DFT-PBE run on CuS (copper(II) sulphide) (F4̄3m, No. 216) finished: net magnetic moment μ = 0.0 μ_B/atom
DFT-PBE run on ThCo₂Be₂ (I4/mmm, No. 139) finished: net magnetic moment μ = 0.0 μ_B/atom
DFT (r2SCAN) run on KLaPd2O4 (P4/mmm) finished: net magnetic moment μ = 0.0 μ_B/atom
DFT (r2SCAN) run on K₄NaTlO₄ (I222, No. 23) finished: net magnetic moment μ = 0.0 μ_B/atom
r2SCAN+rVV10 run on TaCI (C2/m, No. 12) finished: net magnetic moment μ = 0.0 μ_B/atom
DFT-PBE run on Er4Rh7Sn6 (Im-3m) (remark: 4f moments left out) finished: net magnetic moment μ = 0.0 μ_B/atom
DFT (r2SCAN) run on MgPd2Cd (P4/mmm) finished: net magnetic moment μ = 0.0 μ_B/atom
DFT (r2SCAN) run on LaOsIrB2 (C2/c) finished: net magnetic moment μ = 0.0 μ_B/atom
HSEsol run on Tl₂CdSnSe₄ (I4̄2m, No. 121) finished: net magnetic moment μ = 0.0 μ_B/atom
DFT (r2SCAN) run on Ti₃Pt₃Sn₂Si (P3m1, No. 156) finished: net magnetic moment μ = 0.0 μ_B/atom
DFT (r2SCAN) run on ScMgB (P63/mmc) finished: net magnetic moment μ = 0.1 μ_B/atom
DFT-PBE run on La₃Ti₂N₆ (I4/mmm, No. 139) finished: net magnetic moment μ = 0.0 μ_B/atom
r2SCAN+rVV10 run on Na₄SiS₄ (sodium tetrathiosilicate) (P4̄2₁c, No. 114) finished: net magnetic moment μ = 0.0 μ_B/atom
r2SCAN+U run on NiHfF6 (Fm-3m) finished: net magnetic moment μ = 0.0 μ_B/atom
DFT (r2SCAN) run on BaPbMn2O6 (P63/mmc) finished: net magnetic moment μ = 0.0 μ_B/atom
hybrid DFT (HSE06) run on La2MgS4 (Pnma) finished: net magnetic moment μ = 0.0 μ_B/atom
r2SCAN+U run on MnCrO₄ (manganese(II) chromate) (P4̄2₁m, No. 113) finished: net magnetic moment μ = 0.0 μ_B/atom [measured: Mn0.5Cr0.5O2 (alloy, orthorhombically distorted rutile, CaCl2 type, Pnnm): saturation moment per atom = 0.107 μB]
DFT (r2SCAN) run on Y₃Pt₂ (R3̄, No. 148) finished: net magnetic moment μ = 0.0 μ_B/atom
DFT (r2SCAN) run on Tc₂Be₃B (P6₃/mmc, No. 194) finished: net magnetic moment μ = 0.0 μ_B/atom
DFT (r2SCAN) run on ZrAsTe (Immm) finished: net magnetic moment μ = 0.0 μ_B/atom
r2SCAN+rVV10 run on TlPrTe₂ (R3̄m, No. 166) (remark: 4f moments left out) finished: net magnetic moment μ = 0.0 μ_B/atom
DFT (r2SCAN) run on TmMn₄Ge (Cmcm, No. 63) (remark: 4f moments left out; the magnetic order is undecided) finished: net magnetic moment μ = 0.0 μ_B/atom
r2SCAN+rVV10 run on AlVI₆ (C2/m, No. 12) finished: net magnetic moment μ = 0.0 μ_B/atom
HSEsol run on CuZn₃BS₅ (P1, No. 1) finished: net magnetic moment μ = 0.0 μ_B/atom